[vdW-DF-cx] WTeO6 (space group P4mm) (remark: doubtful: it includes the strain energy of another functional's geometry): formation energy = -1.47 eV per atom
[DFT (r2SCAN)] Sc4AlBN6 (space group P3m1): formation energy = -1.43 eV per atom
[DFT (LDA)] Sc3YAlN5 (space group R3m) (remark: doubtful: it includes the strain energy of another functional's geometry): formation energy = -2.02 eV per atom
[DFT (PBEsol)] Ag4As4Se7S (space group R3m): formation energy = -0.09 eV per atom
[MACE-MPA-0 (machine-learned potential)] Pb2ZrSnO6 (space group I4mm): formation energy = -2.06 eV per atom
[SCAN] GeInSbS4 (space group I-4m2) (remark: doubtful: it includes the strain energy of another functional's geometry): formation energy = -0.31 eV per atom
[MACE-MPA-0 (machine-learned potential)] zinc blende SnGe: formation energy = 0.02 eV per atom
[MACE-MPA-0 (machine-learned potential)] In5AlAs6 (space group Cm): formation energy = -0.27 eV per atom
[DFT (r2SCAN)] SnGe2SiO8 (space group P3m1) (remark: doubtful: it includes the strain energy of another functional's geometry): formation energy = -1.89 eV per atom
[DFT (PBE)] Cu2CdSiTe4 (space group I-42m): formation energy = -0.18 eV per atom
[PET-OMAD-S (machine-learned potential)] MoPt (space group Pmma): formation energy = -0.36 eV per atom
[DFT (LDA)] ScAl2N3 (space group P3m1): formation energy = -1.75 eV per atom
[DFT (PBE)] Cr4NiP (space group P4/mcc): formation energy = -0.07 eV per atom
[DFT (PBEsol)] Li2PbNb2O7 (space group I4/mmm): formation energy = -2.42 eV per atom
[DFT (r2SCAN)] Li2PdI6 (space group I4/mmm): formation energy = -0.64 eV per atom
[r2SCAN+rVV10] hafnium ditelluride (space group P-3m1): formation energy = -0.98 eV per atom
[PET-OMAD-S (machine-learned potential)] InTlSe2 (space group I4/mcm): formation energy = -0.18 eV per atom
[DFT (PBEsol)] ThMoB4 (space group Cmmm): formation energy = -0.62 eV per atom
[LAK] PtPb3Se3Te (space group P4/mmm) (remark: doubtful: it includes the strain energy of another functional's geometry): formation energy = -0.25 eV per atom
[PBE+U] AuNiF3 (space group R-3): formation energy = -1.55 eV per atom
[DFT (PBEsol)] KCaPbNbO6 (space group F-43m): formation energy = -2.07 eV per atom
[r2SCAN+D4] In5P3As2 (space group R3m): formation energy = -0.37 eV per atom
[PW91] GaAlPSb (space group Pmm2): formation energy = -0.30 eV per atom
[PET-OMat-S (machine-learned potential)] PdNiSi2 (space group P2_1/m): formation energy = -0.48 eV per atom